Calculated properties

CsMoO₈P₂ in No. 14 | HSE06 hybrid DFT | computed E_g (direct): 3.24 eV
IrNi₂Co₂ in No. 12 | r2SCAN meta-GGA | elastic stiffness constant C11: 364 GPa | elastic stiffness constant C12: 206 GPa | elastic stiffness constant C13: 148 GPa | elastic stiffness constant C22: 320 GPa | elastic stiffness constant C23: 185 GPa | elastic stiffness constant C33: 390 GPa
AgPd₄Mg in No. 12 | r2SCAN meta-GGA | perceptual lightness L*: 80 | CIE a*: 0.00 | yellowness (b*): 1 | C* (CIELAB color): 1
ordered BaSb₀.₅As₀.₅ in No. 8 | r2SCAN+rVV10 | N(E_F) including spin-orbit coupling: 0.03 per eV per atom
CoWP₂ in No. 194 | r2SCAN meta-GGA | unscreened Drude ħω_p: 4.44 eV | lowest principal unscreened plasma frequency: 4.03 eV | energy of the lowest plasmon mode: 23.37 eV | onset of interband transitions: 0.70 eV | solar absorptivity of the opaque material: 50 % | T_vis of a 10 nm film: 27 %
Ga₅MgCa₆ in No. 65 | r2SCAN meta-GGA | per-atom electron population of the occupied Ga(4s) states: 1.6 | gallium 4s band centre (filled states only, Fermi level at zero): -5.79 eV | per-atom electron population of the occupied Ga(4p) states: 2.9 | gallium 4p band centre (filled states only, Fermi level at zero): -1.37 eV
IrNpSrO₆ in No. 163, 237Np Mössbauer resonance | r2SCAN meta-GGA | chemical isomer shift of neptunium with respect to NpAl₂: -55 mm/s
Sc2Co3Rh in P63/mmc | r2SCAN meta-GGA | Co quadrupolar coupling constant C_Q (absolute value): 10.9 MHz | Co NQR frequency ν_NQR (highest line): 2.32 MHz | principal component of the electric field gradient at the rhodium site: -5.85 ×10²¹ V/m² | rhodium electric field gradient (EFG) asymmetry parameter: 0.00
SrRh2Si in P63/mmc | r2SCAN meta-GGA | optical absorption per unit volume of a small spherical particle in water between 400 and 700 nm: 22 μm²/μm³ | optical absorption per unit volume of a small spherical particle in water between 700 and 1350 nm: 4.6 μm²/μm³
Cs2NaFe(CN)6 in P21/c | r2SCAN meta-GGA | Bader partial charge averaged over Cs sites: 0.91 e | Bader partial charge averaged over Na sites: 0.90 e | Bader partial charge averaged over Fe sites: 1.22 e | Bader partial charge averaged over C sites: 0.81 e | Bader partial charge averaged over N sites: -1.46 e
RhAcLi₂H₈ in No. 164 | r2SCAN meta-GGA | electron effective mass m_n* (density of states): 1.1 m_e | conduction band effective density of states N_c at room temperature: 2.8e+19 per cm³ | splitting between the lowest and second-lowest conduction bands: 1.74 eV | effective mass of holes: 0.67 m_e | density of states effective mass of holes: 0.90 m_e | hole effective density of states (Nv) at room temperature: 2.2e+19 per cm³
RhPdCo₂O₆ in No. 146 | r2SCAN+U | saturation magnetisation μ_0M_s: 0.35 T
Hg₅TlCl₁₁ in No. 12 | r2SCAN+rVV10 | per-atom electron population of the occupied Tl(6s) states: 2.0 | occupied Tl 6s band centre relative to the VBM: -2.85 eV | per-atom electron population of the occupied Tl(6p) states: 0.7 | per-atom electron population of the occupied Hg(5d) states: 9.9 | occupied Hg 5d band centre relative to the VBM: -5.46 eV | per-atom electron population of the occupied Cl(3p) states: 5.5
Ag₂Co₃P₄O₁₄ in No. 2 | r2SCAN+U | m_e* (8° from [110]): 0.57 m_e | m_e* (20° from [11̄0]): 0.62 m_e | conduction-band effective mass normal to the (001) plane: 7.1 m_e
NbUCsO₆ in No. 14 | r2SCAN meta-GGA | energy above the hull (EAH): 0.0 meV per atom | cohesive energy (E_coh): 6.32 eV atom⁻¹ | volumetric mass density: 5.43 g/cm3 | E_form (SOC): -3.042 eV atom⁻¹
Li₃AtCl₂ in No. 44 | r2SCAN meta-GGA | per-atom electron population of the occupied At(6p) states: 5.7 | occupied At 6p band centre relative to the VBM: -1.19 eV | per-atom electron population of the occupied Cl(3p) states: 5.8 | occupied Cl 3p band centre relative to the VBM: -3.29 eV
Cd3SnS2F6 in C2/m | r2SCAN meta-GGA | closest Sn–F contact distance: 1.97 Å | closest Cd–S contact distance: 2.43 Å
AlPSe in No. 11 | r2SCAN+rVV10 | Bader partial charge averaged over Al sites: 2.19 e | Bader partial charge averaged over P sites: -0.68 e | Bader partial charge averaged over Se sites: -1.50 e
NbSr₃LiO₆ in No. 167 | r2SCAN meta-GGA | principal component of the electric field gradient at the oxygen site: -1.10 ×10²¹ V/m² | oxygen electric field gradient (EFG) asymmetry parameter: 0.27 | O quadrupolar coupling constant C_Q (absolute value): 0.679 MHz | O NQR frequency ν_NQR (highest line): 0.201 MHz
Al₃PdCa in No. 62 | r2SCAN meta-GGA | closest Pd–Al contact distance: 2.44 Å | closest Ca–Pd contact distance: 3.11 Å
Re₃NiLa₅O₁₆ in No. 2 | r2SCAN+U | electron effective mass m_n* (density of states): 8.1 m_e | conduction band effective density of states N_c at room temperature: 5.7e+20 per cm³ | E(next same-spin CB) − E(lowest CB): 0.01 eV | E_CBM(opposite spin) − E_CBM: 0.06 eV | effective mass of holes: 6.3 m_e | density of states effective mass of holes: 4.5 m_e
Ba3Sc2O5F2 in I4/mmm | r2SCAN shifted to the HSE06 gap | long-wavelength index of refraction: 1.87 | high-frequency dielectric constant: 3.50 | refractive index n (λ = 589 nm): 1.90 | Δn(λ → ∞): 0.021 | optical birefringence at 589 nm: 0.024 | Abbe no.: 41
Sc₅Se₇ in No. 12 | r2SCAN meta-GGA (remark: metallic, and in good metals electrons carry most of the heat) | electron thermal conductivity k_e at room temperature (WF law): 7.2 W/(m K) | bulk-to-shear modulus ratio: 1.93 | longitudinal speed of sound: 5.10 km s⁻¹ | transverse elastic wave velocity v_t: 2.82 km s⁻¹ | Debye-averaged speed of sound: 3.14 km s⁻¹ | Debye characteristic temperature: 333 K | minimum lattice thermal conductivity κ_min: 0.76 W/(m K)
Ru₃Mn₅ in No. 47 | r2SCAN meta-GGA | interband contribution to ε_2 at 3 eV: 23 | interband contribution to ε_2 at 5 eV: 9.4
KTl2S2 in R-3m | r2SCAN+rVV10 | formation energy: -0.7 eV atom⁻¹
ordered ZnGa₀.₇₅Al₀.₂₅ in No. 12 | r2SCAN meta-GGA | per-atom electron population of the occupied Zn(3d) states: 10 | zinc 3d band centre (filled states only, Fermi level at zero): -7.92 eV | per-atom electron population of the occupied Ga(4s) states: 1.3 | gallium 4s band centre (filled states only, Fermi level at zero): -5.95 eV | per-atom electron population of the occupied Ga(4p) states: 2.3 | gallium 4p band centre (filled states only, Fermi level at zero): -3.72 eV
CrLaGeO₅ in No. 55 | HSE06 hybrid DFT | computed E_g (direct): 4.24 eV
Pt₃Rh₂V in No. 70 | r2SCAN meta-GGA | formation energy: -0.3 eV atom⁻¹
C₈H₁₂Cl₄FeN₆ in No. 2 | r2SCAN+rVV10 | m_e* (9° from [101]): 5.6 m_e | m_e* (13° from [110]): 25 m_e
SbI₂Br₃Cl₆ in No. 12 | r2SCAN+rVV10 | closest Sb–Cl contact distance: 2.37 Å | closest I–Br contact distance: 2.71 Å
InTe in C2/m | r2SCAN+rVV10 shifted to the HSE06 gap | long-wavelength index of refraction: 3.06 | high-frequency dielectric constant: 9.39 | refractive index n (λ = 589 nm): 3.66 | Δn(λ → ∞): 0.129 | optical birefringence at 589 nm: 0.275 | lowest photon energy with direct absorption coefficient α_dir ≥ 1 μm⁻¹: 1.56 eV
Ni6Pd5Pt in Immm | r2SCAN meta-GGA | formation energy: 0.0 eV atom⁻¹